Computed values

According to PBEsol ΔSCF on r2SCAN+rVV10 geometries, a C atom (in C8H23OSb2Si2; bonded to 3 H and C) of the adsorbed product of the step O-Sb(OEt)2* + Sb(SiMe3)3 → O-Sb(OEt)(Sb(SiMe3)2)* + SiMe3(OEt) (earlier: Sb(OEt)3 binds at O-H and loses OEt as EtOH) on SiO$_2$(101) (α-cristobalite, single SiOH: 4.9 nm⁻²) (at a coverage of 0.61/nm²) (remark: not checked against measurements; the product may have lower forms; less sure, as electrons probably drifted into a level that the hole pulls down) has a core-level C 1s binding-energy shift (relative to C bonded to 3 H and C in gaseous Sb(OEt)3) of -0.18 eV.

At the rev-vdW-DF2 on r2SCAN+rVV10 geometries level, the reaction Ta-N + H2 → Ta-H + H-N of one molecule with one Ta-N bond in amorphous Ta$_3$N$_5$ network (typical-bond average, N = 3) (remark: barely checked against measurements; a learned potential made the glass; probably about 0.2 eV too low, to judge by coupled cluster on molecules; the search is unsure in glasses with a metal; many such bonds gave no path; at some sites the attacked bond doesn't fully break) shows a saddle-point energy (isolated molecule + pristine glass taken as zero) of 1.87 eV.

According to HSE06-D3(BJ)//r2SCAN+rVV10, the reaction Ge-H* + SiH2(NEt2)2 → Ge-SiH2(NEt2)* + HNEt2 (ligand exchange on a hydrogen-ended surface) on Ge(100)-(2×1), with one H on each dimer atom (1.28 nm² cell) (remark: not checked against measurements; a lower path may exist) has an activation energy from the adsorbed state of 0.57 eV, a ΔE$_{TS}$ with reactants at infinite separation as reference of -0.22 eV, an E$_b$,rev referenced to the adsorbed products of 0.42 eV and an overall activation energy, largest rise from any state to a later one, with desorption included of 0.57 eV.

According to LAK on r2SCAN geometries, a Ga atom (bonded to 5 O; 2.96 Å from the defect) at an O vacancy holding two H (charge 0; as two H on metals; the missing O was bonded to 2 In, 1 Ga and 1 Zn; nearest metals Zn at 2.1 Å, In at 2.2 Å, Ga at 2.3 Å, In at 2.4 Å and In at 3.3 Å) in amorphous In-Ga-Zn oxide (In:Ga:Zn = 1:2:1) (remark: such values missed their lab check; a learned potential made the glass; the sign means little, as η is near 1) has a gallium-71 quadrupolar coupling C_Q of 14.4 MHz.

At the PBEsol ΔSCF on r2SCAN+rVV10 geometries level, an O atom (in C5HF4O2; bonded to C, and to 3 Ti of the surface; one of 2 alike) of reacted hexafluoroacetylacetone (enol) (split into C5HF4O2 (on Ti), 2 × F (on Ti) and H (on Ti)) on pristine titanium (0001) substrate (at a coverage of 0.84/nm²) (remark: not checked against measurements; other products may be lower) shows a core-level O 1s binding-energy shift (relative to O bonded to C in gaseous Hhfac, after adding the adsorbate-free surface's work function) of -1.64 eV.

According to PBEsol on HSE06 geometries, the (Cr$_{\mathrm{i}}$–Zn$_{\mathrm{Si}}$) defect complex in silicon (charge +1, spin 3/2, about C3v symmetry, nucleus: Si with 4 Si at 2.35 to 2.36 Å, 4.7 Å from the atom with the most spin, mean of 3 alike) (remark: may be spin-contaminated) has a net spin within the atom's Voronoi cell of 0.005 electrons.

According to HSE06-D3(BJ)//r2SCAN+rVV10, the reaction Zr(CH3COO)2* + 2 F* → Zr vacancy + ZrF2(CH3COO)2(g) at a top Zr atom (originally bonded to 6 F; already out on the surface, 6.4 Å from its lattice site) on F-covered monoclinic ZrO$_2$($\bar{1}$11), 18.0 F atoms/nm² (on a reconstructed surface, cell area 1.33 nm²) (remark: not checked against measurements; the surface has many rebuilt forms, and lower ones may exist; the surface is metastable, as it has a lower form) has an etch product desorption energy of 3.63 eV.

According to r2SCAN+rVV10, Au_6 cluster supported on a MoSe$_2$ monolayer (minimum-energy configuration found, non-reacted with the surface) (remark: this method missed its lab check; the flat form isn't level) has a per-atom dissociation energy of the supported cluster into isolated adatoms of 1.46 eV, a ΔE per atom relative to bulk metal of 1.32 eV, an average binding energy per atom of the supported cluster, free-atom reference (positive = bound) of 2.50 eV, a dissociation energy into adsorbed 4-atom and 2-atom clusters of 1.87 eV and a dissociation energy into adsorbed 3-atom and 3-atom clusters of 2.65 eV.